Calculated properties

| Compound | Space group | System | Theory | Remark | Result |
|---|---|---|---|---|---|
| monoclinic ZrO2 | P21/c | Ge on Zr's site next to N on O's site, charge 0, spin 1/2, on the O site with 3 Zr at a mean 2.09 Å, about C1 symmetry, nucleus: Zr with 6 O at 2.05 to 2.31 Å and 1 N at 2.25 Å, 2.25 Å from the atom with the most spin | PBEsol on HSE06 geometries | this charge is never the stable one | quadrupole interaction constant eQV_zz/h for zirconium-91 -27.5 MHz; spin-up minus spin-down electron count in the atom's Voronoi cell -0.009 electrons |
| fluorine-terminated m-HfO2(001) with a bridging F density of 7.6 nm⁻² | - | N atom (bonded to 2 C and Si, and to Hf of the surface) of intact adsorbed SiMe3(NMe2), θ = 0.95 nm⁻² | HSE06 ΔSCF on r²SCAN+rVV10 geometries | not checked against measurements; one of several forms of this termination; the surface is metastable, as it has a lower form | N 1s BE shift referenced to N attached to 2 C and one Si in TMSDMA vapor 0.98 eV |
| bare β-Si3N4(0001) | - | reacted Pt(MeCp)Me3 (split into C9H15Pt (on N and Si) and H (on N)), coverage 0.67 per nm² | r²SCAN on r²SCAN+rVV10 geometries | the surface is metastable, as it has a lower form; other products may be lower | change in vacuum level on adsorption (after minus before) -1.17 eV |
| P21/c HfO2 with La on 12.5% of the cation sublattice and compensating vacancies on 3.12% of the O sublattice, the dopants filling neighbouring cation planes in sequence, perpendicular to the a axis of the polar phase | - | fully relaxed Hf28La4O62 supercell | DFT-r2SCAN | not checked against measurements | energy relative to the polar o-phase (Pca2_1) -36.1 meV per formula unit |
| wurtzite BeO | P63mc, no. 186 | B substituting for Be paired with an O-site vacancy, charge +1, atom: Be with 3 O at 1.61 to 1.63 Å, 1.7 Å from the defect | PBEsol ΔSCF on r²SCAN geometries | such values missed their lab check, which had only other elements | E_B(Be 1s) − E_B(Be 1s, perfect crystal) 0.50 eV |
| polar orthorhombic (Pca21) ZrO2 with Sc on 6.25% of the cation sites and Cl on 3.12% of the anion sites | - | stress-free, one quasi-random Zr30Sc2O62Cl2 cell, lowest unconstrained path found for polarization reversal in 32 formula units | r²SCAN+rVV10 | not checked against measurements | polarization switching barrier 38.8 meV per formula unit |
| H2SO5-mediated oxidation of the SiGe model compound SiH2(GeH3)–H at the Si–H bond in water | - | microsolvated by 3 additional waters, 1 M etchant with its components preassociated, oxidation in a single step | ωB97M-V/SMD//B3LYP-D4 | this method missed its lab check; probably too high, as this functional overestimates saddles with a long O-O bond | Gibbs energy barrier at 25 °C measured from the free reactants (Si-H and O-O bond scission, Si-O and H-O bond formation, transfer of 2 H) 145.8 kJ mol⁻¹ |
| C | Fd-3m | Nb on C's site, net spin 1 μB at charge 0 and 2 μB at charge -1 | HISS | such values missed their lab check | E_rel (q = 0, from the q = -1 geometry) 0.05 eV; S (q = 0, from the q = -1 geometry) 0.69; accepting-mode phonon energy ħΩ for charge state 0, along the 0/-1 configuration coordinate 76 meV; E_rel (q = -1, from the q = 0 geometry) 0.06 eV; S (q = -1, from the q = 0 geometry) 0.72; accepting-mode phonon energy ħΩ for charge state -1, along the 0/-1 configuration coordinate 80 meV |